| Crystal | Space group | System | Functional | Remark | Surface energy [J/m2] |
|---|---|---|---|---|---|
| Au3InSbBi(100) slab | P21/m, no. 11 | film thickness 14.8 Å | PET-OMat-S (machine-learned potential) | - | 0.30 |
| SrCa3Ge2 | Pmc21 | (110) surface, 8.5 Å film | r2SCAN | - | 0.78 |
| Co2CuSn4(10-11) slab | R-3m, no. 166 | film thickness 10.5 Å | vdW-DF-C09 | doubtful: it includes the strain energy of another functional's geometry | 1.33 |
| TiPtGa(11-20) slab | P63/mmc, no. 194 | film thickness 4.4 Å | PET-MAD-S 1.6 (machine-learned potential) | - | 1.80 |
| Ti4Co | I4/m | (100) surface, 7.0 Å film | LDA | doubtful: it includes the strain energy of another functional's geometry | 2.28 |
| PdHg(001) slab | P213, no. 198 | film thickness 13.0 Å | SevenNet-l3i5 (machine-learned potential) | - | 0.48 |
| FeCo4Ni4(001) slab | I4/mmm, no. 139 | film thickness 6.9 Å | r2SCAN | - | 2.55 |
| LaNiCu2 | R3m | (11-20) surface, 6.2 Å film | PET-OMat-S (machine-learned potential) | - | 1.22 |
| Sr2Cu3Al6(10-10) slab | P-62m, no. 189 | film thickness 6.7 Å | HSEsol+SOC | doubtful: it includes the strain energy of another functional's geometry | 0.96 |
| TiCoSn | P63/mmc | (10-10) surface, 11.4 Å film | r2SCAN | - | 1.95 |
| NbCo2Ni(0001) slab | R-3m, no. 166 | film thickness 12.3 Å | r2SCAN | - | 2.80 |
| Ga3Al2Sb5(100) slab | C2, no. 5 | film thickness 19.4 Å | SOGGA | doubtful: it includes the strain energy of another functional's geometry | 0.73 |